Simulation summary

DFT (r2SCAN) run on NaCd2GaS4 (I-42m) finished: formation energy = -0.96 eV per atom
DFT (r2SCAN) run on Pd6TaY (P4/mmm) finished: wavelength (dip in reflectance) = 410 nm, reflectance (dip in reflectance) = 54 %
DFT (r2SCAN) run on ScRh2Ge (Cmcm) finished: electrons per atom (filled shells, Sc 3d) = 1.8, band centre from the Fermi level (filled shells, Sc 3d) = -2.38 eV, electrons per atom (filled shells, Rh 4d) = 8.4, band centre from the Fermi level (filled shells, Rh 4d) = -2.65 eV, electrons per atom (filled shells, Ge 4s) = 1.4, band centre from the Fermi level (filled shells, Ge 4s) = -9.45 eV
DFT (r2SCAN) run on AuPd7Te2 (I4/mmm) finished: calculated band gap with spin-orbit coupling = 0.00 eV
DFT (r2SCAN) run on Mg3Au2Zn2P4 (P-3m1) finished: electrons per atom (filled shells, Au 5d) = 9.4, band centre from the Fermi level (filled shells, Au 5d) = -6.37 eV, electrons per atom (filled shells, Zn 3d) = 10, band centre from the Fermi level (filled shells, Zn 3d) = -8.44 eV, electrons per atom (filled shells, P 3p) = 4.6, band centre from the Fermi level (filled shells, P 3p) = -4.30 eV
r2SCAN+U+rVV10 run on HgCuRb2Cl6 (I4/mmm) finished: calculated least direct gap = 1.10 eV, calculated band gap with spin-orbit coupling = 1.02 eV
r2SCAN+rVV10 run on C15H10MnO7 (C2/c) finished: mean Bader charge (Mn) = 1.62 e, mean Bader charge (H) = 0.32 e, mean Bader charge (C) = 0.27 e, mean Bader charge (O) = -1.27 e
DFT (r2SCAN) run on AgPdLa (Pnma) finished: wavelength (dip in reflectance) = 460 nm, reflectance (dip in reflectance) = 40 %